Computed values

1. Ge3V12W [Pmmm]: DFT (r2SCAN) first-neighbor distance r(V–V) 2.32 Å, shortest V–Ge distance 2.64 Å, shortest V–W distance 2.65 Å
2. In2La6NO [Fm-3m]: r²SCAN+rVV10 mean La Bader volume 25.3 Å3, mean In Bader volume 42.3 Å3, mean O Bader volume 12.9 Å3, mean N Bader volume 14.3 Å3
3. Nb2Rh9W [P4/mmm]: DFT (r2SCAN) first-neighbor distance r(Rh–Rh) 2.69 Å, shortest W–Rh distance 2.69 Å, shortest Nb–Rh distance 2.72 Å
4. BeSn2Br6 [C2/c]: r²SCAN+rVV10 hull distance 54 meV per atom, cohesive energy Ec 3.07 eV/atom, density 4.36 g/cc, spin-orbit-corrected formation energy per atom -0.871 eV/atom
5. sulphur trioxide [Ama2]: r²SCAN+rVV10 electron density-of-states effective mass 1.3 m_0, effective conduction band density of states (300 K) 3.9e+19 per cm³, energy difference between the first and second conduction bands 2.23 eV, mh 9.9 m_0, hole DOS effective mass 21 m_0, effective valence band density of states (300 K) 2.4e+21 per cm³
6. LAO [Cmcm]: DFT (r2SCAN) stiffness coefficient c44 81.5 GPa, stiffness coefficient c55 76.5 GPa, stiffness coefficient c66 46.8 GPa
7. C12H13NO3 [P21]: r²SCAN+rVV10 hole mass along the b-axis 0.99 m_0
8. Ag3Sc4Zn [P4/mmm]: DFT (r2SCAN) shortest Sc–Zn distance 2.89 Å, shortest Sc–Ag distance 2.95 Å
9. Ca2FeO6Te [P-1]: r²SCAN+U average iron spin moment with its induced spin polarisation included 4 μ_B
10. Pd6PtZn [Fm-3m]: DFT (r2SCAN) ⟨q_Bader⟩(Pd) -0.06 e, ⟨q_Bader⟩(Pt) -0.25 e, ⟨q_Bader⟩(Zn) 0.62 e
11. strontium metaantimonate [P6_3/mcm]: DFT (r2SCAN) shortest Sb–O distance 1.99 Å, shortest Sr–O distance 2.56 Å
12. AgS2Y [P2/m]: DFT (r2SCAN) mean Ag Bader volume 22.2 Å3, mean Y Bader volume 14.4 Å3, mean S Bader volume 28.5 Å3
13. Ca3Al4Si2 [C2/m]: DFT (r2SCAN) shortest Al–Si distance 2.44 Å, shortest Ca–Al distance 3.21 Å
14. Ca3Rh2Sr2 [C2/m]: DFT (r2SCAN) shortest Ca–Rh distance 2.90 Å, shortest Sr–Rh distance 3.07 Å
15. AsBa2BiSn [P2_1/m]: r²SCAN+rVV10 mean Ba Bader volume 31.7 Å3, mean Sn Bader volume 34.9 Å3, mean Bi Bader volume 56.8 Å3, mean As Bader volume 41.4 Å3
16. CaIn2Y3 [Pmma]: DFT (r2SCAN) DOS at EF 0.45 per eV per atom
17. BaMnRuAs2 [I-4m2]: DFT (r2SCAN) formation energy from the elements -0.78 eV/atom
18. Sc4GaAl3 [R-3m]: DFT (r2SCAN) aluminum 3p occupation number per atom 2.3, centroid of the occupied Al 3p PDOS (EF = 0) -2.77 eV
19. VCrFe14 [Cmmm]: DFT (r2SCAN) spontaneous magnetization 1.89 T, spin polarization ratio at the Fermi level -8 %
20. tungsten hexafluoride [Pnma]: r²SCAN+rVV10 bulk elastic modulus 15 GPa
21. ScTiB3 [Cmcm]: DFT (r2SCAN) ε2^inter(3 eV) 12, ε2^inter(5 eV) 7.7
22. K3Y2HfS6 [C2/m]: DFT (r2SCAN) DOS at EF 0.35 per eV per atom
23. B4LaOs4 [P4_2/n]: DFT (r2SCAN) mean La Bader volume 19.4 Å3, mean Os Bader volume 16.3 Å3, mean B Bader volume 7.9 Å3
24. CaCu9Sr2 [R-3m]: DFT (r2SCAN) computed electronic band gap 0.00 eV